Simulation summary

Formula & Symmetry & System & Functional & Remark & Result \\
\hline
4H-SiC & - & $\mathrm{Cl_{i}}$, at the global minimum of its migration energy profile & HSE06 & a rival form or path lies close; not checked against measurements & ΔV$_{rel}$ (q = -1, E$_F$ = E$_V$) 19.1 Å3; defect relaxation volume in charge state -1 at E$_F$ = E$_{CBM}$ 18.7 Å3 \\
monoclinic HfO$_2$ & P2$_1$/c & $\mathrm{H_{i}}$, lowest-energy configuration for each charge state & HSE06 & not checked against measurements & ΔV$_{rel}$ (q = +1, E$_F$ = E$_V$) 0.7 Å3; defect relaxation volume in charge state +1 at E$_F$ = E$_{CBM}$ 0.8 Å3; dE_f/dε_∥ ((001) biaxial strain, tension positive, charge state +1, E$_F$ = E$_{VBM}$) -28 meV/%; formation energy strain slope, uniaxial tension ∥ [100], q = +1, E$_F$ − E$_{VBM}$ = 0 20 meV/% \\
diamond cubic Si & Fd-3m & vacancy of Si next to interstitial H, in its lowest form at each charge & r²SCAN & - & relaxation volume in charge state 0 -8.1 Å3; biaxial strain coefficient of the defect formation energy ((001) plane, tensile positive), lowest value over all orientations, charge state 0 7 meV/%; biaxial strain coefficient of the defect formation energy ((001) plane, tensile positive), highest value over all orientations, charge state 0 172 meV/%; dE_f/dε for uniaxial stress ∥ [110] (ε > 0 in tension, q = 0, min. over orientations) -15 meV/%; strain derivative of the defect formation energy for uniaxial stress along [110] (tensile strain positive), charge state 0, maximum over defect orientations 171 meV/% \\
AlN & - & nearest-neighbor $\mathrm{Y_{Al}}$–$\mathrm{V_{Al}}$ pair, lowest-energy configuration for each charge state & HSE06 & not checked against measurements & ΔV$_{rel}$ (q = -2, E$_F$ = E$_V$) 13.8 Å3; defect relaxation volume in charge state -2 at E$_F$ = E$_{CBM}$ -0.2 Å3; dE_f/dε_∥ ((001) biaxial strain, tension positive, charge state -2, E$_F$ = E$_{VBM}$) -606 meV/%; lowest slope of formation energy vs. tensile strain among defect orientations, uniaxial stress along [100], charge -2, Fermi level at the valence band maximum -219 meV/%; maximum strain derivative of the defect formation energy over orientations, uniaxial tension along [100], charge state -2, Fermi level at the VBM -213 meV/% \\
θ-Al$_2$O$_3$ & C2/m & nearest-neighbor $\mathrm{Si_{Al}}$–$\mathrm{H_{i}}$ pair, lowest-energy configuration for each charge state & DD-r2SCAN & the pair may not be bound; not checked against measurements & ΔV$_{rel}$ (q = +2, E$_F$ = E$_V$) 1.3 Å3; defect relaxation volume in charge state +2 at E$_F$ = E$_{CBM}$ 15.8 Å3; dE_f/dε_∥ ((001) biaxial strain, tension positive, charge state +2, E$_F$ = E$_{VBM}$) -64 meV/%; formation energy strain slope, uniaxial tension ∥ [100], q = +2, E$_F$ − E$_{VBM}$ = 0 -40 meV/% \\
GaN & - & nearest-neighbor $\mathrm{P_{N}}$–$\mathrm{V_{Ga}}$ pair, lowest-energy configuration for each charge state & DD-r2SCAN & not checked against measurements & ΔV$_{rel}$ (q = -3, E$_F$ = E$_V$) 12.4 Å3; defect relaxation volume in charge state -3 at E$_F$ = E$_{CBM}$ -5.7 Å3; dE_f/dε_∥ ((001) biaxial strain, tension positive, charge state -3, E$_F$ = E$_{VBM}$) -148 meV/%; lowest slope of formation energy vs. tensile strain among defect orientations, uniaxial stress along [100], charge -3, Fermi level at the valence band maximum -67 meV/%; maximum strain derivative of the defect formation energy over orientations, uniaxial tension along [100], charge state -3, Fermi level at the VBM -41 meV/% \\